DFT results

Pt3Al7 (Im-3m), ε_biax = -3% in the (110) plane, all other strains zero / MEAM (force field) (remark: doubtful: the cells may differ in a second way, such as a distortion that only some of them made, so their differences needn't come from the stated change) / energy relative to the unstrained cell -79.80 meV/atom / mean in-plane stress, positive in tension -2.777 GPa
InAlP2 (P-4m2), ε_biax = +1.6% in the (001) plane, all other strains zero / PW91 / energy relative to the unstrained cell 5.848 meV/atom / mean in-plane stress, positive in tension 2.372 GPa
cubic BaZrO3 (Pm-3m), +1.6% biaxial strain in the (110) plane, other dimensions held / rigid-ion Morse (force field) / energy relative to the unstrained cell 9.568 meV/atom / mean in-plane stress, positive in tension 6.207 GPa
In4P2AsSb (P-4m2), biaxial ε∥ = -0.75%, (001) plane / GFN1-xTB (tight binding) / energy relative to the unstrained cell 0.598 meV/atom / mean in-plane stress, positive in tension -0.439 GPa
rock salt YSe (Fm-3m), biaxial ε∥ = -1%, (001) plane / MACE-MPA-0 (machine-learned potential) / energy relative to the unstrained cell 3.147 meV/atom / mean in-plane stress, positive in tension -2.156 GPa
SnGeC14 (P-4m2), biaxial ε∥ = -1%, (001) plane / MACE-MPA-0 (machine-learned potential) / energy relative to the unstrained cell 1.992 meV/atom / mean in-plane stress, positive in tension -4.314 GPa
Sc2GaAlO6 (P-6m2), +1.5% biaxial strain in the (10-10) plane, other dimensions held / DFT (PBEsol) / energy relative to the unstrained cell 6.024 meV/atom / mean in-plane stress, positive in tension 6.293 GPa
InN, ε_biax = -2.25% in the (0001) plane, all other strains zero / DFT (PBEsol) / energy relative to the unstrained cell 17.34 meV/atom / mean in-plane stress, positive in tension -7.989 GPa
NaCl-type SnAs, sheared by +2.4% between the [110] and [001] axes / CHGNet 0.3.0 (machine-learned potential) / energy relative to the unstrained cell 0.050 meV/atom / shear stress 0.028 GPa
orthorhombic tridymite (SiO2) (C2221), biaxial ε∥ = -2.4%, (001) plane / DFT (PBE) / energy relative to the unstrained cell 4.376 meV/atom / mean in-plane stress, positive in tension -1.646 GPa
InGa2AlO6 (Cm), uniaxial strain ∥ [010]: +2% / r2SCAN meta-GGA (remark: doubtful: it includes the strain energy of another functional's geometry) / energy relative to the unstrained cell 4.138 meV/atom
LaLuCO (R3m), +3% uniaxial strain along [0001], other dimensions held / r2SCAN meta-GGA / energy relative to the unstrained cell 8.718 meV/atom / uniaxial stress, positive in tension 5.902 GPa